According to DFT-r2SCAN, GaAl2SbAs2 [Imm2] has a bulk modulus of 68 GPa.

At the TM level, InAl2B2As5 [Imm2] shows a volume of 19.3 Å³/atom.

At the rVV10 level, GeV2S4Se2 [P-3m1] shows a bulk modulus of 39 GPa.

At the DFT-r2SCAN level, Li10N3Br [P-6m2] (biaxially strained by +1% in the (0001) plane) shows a volume of 13.2 Å³/atom.

At the DFT-r2SCAN level, MgCoO2 [P4/mmm] (remark: not the ground state; doubtful: the run may have ended in a false, metastable or unconverged electronic or spin state) shows a net magnetic moment of 0.70 μB/atom.

Experimentally, YVO4 (I41/amd) has an optical gap of 4.0 eV (approximate absorption edge). According to DD-r2SCANH, YVO4 [I41/amd] has a calculated band gap of 5.57 eV.

According to PET-OMat-S (machine-learned potential), Ti2P2TeSe [Imm2] (constrained to the Zr2P2TeSe lattice) has a lowest optical phonon at the zone centre (negative if imaginary) of 101.2 cm⁻¹.

According to N12, AgCu [P4/mmm] has an elastic constant C13 of 103.3 GPa, an elastic constant C33 of 131.4 GPa, an elastic constant C44 of 59.36 GPa, a Poisson's ratio (Hill average) of 0.353, a longitudinal speed of sound in a polycrystal of 4.097 km/s and a transverse speed of sound in a polycrystal of 1.950 km/s.

At the vdW-DF-cx level, tetragonal cesium azide shows a volume of 21.2 Å³/atom.

According to optB88-vdW, HfTi4S4Se6 [P3m1] (uniaxial strain ∥ [1-100]: -3.6%, transverse dimensions constant) has a density of states within about 0.4 eV of the Fermi level of 0.323 states/eV per atom.

According to DFT-r2SCAN, Sn4CdTe5 [I4/m] has a volume of 31.4 Å³/atom.

According to AM05, Sr2Au [Pnnm] (remark: doubtful: it includes the strain energy of another functional's geometry) has a formation energy of -0.49 eV/atom.

According to r2SCAN+D4, IGZO [R3m] (uniaxial [0001] strain of -1%) has an energy relative to the unstrained cell of 0.702 meV/atom and a uniaxial stress, positive in tension of -1.932 GPa.

At the PET-OMat-S (machine-learned potential) level, Y4Ru3Pd [P4/mmm] (remark: without LO-TO splitting) shows a highest zone-center phonon frequency of 213 cm-1.

According to SevenNet-0 (machine-learned potential), PtGeSi [P4/nmm] has a shear modulus (Hill average) of 21.03 GPa, a Young's modulus (Hill average) of 59.58 GPa, an elastic constant C11 of 160.7 GPa, an elastic constant C12 of 103.8 GPa, an elastic constant C13 of 104.6 GPa and an elastic constant C33 of 130.5 GPa.

According to MACE-MPA-0 (machine-learned potential), HfRu2Si2 [I4/mmm] has a volume of 15.7 Å³/atom.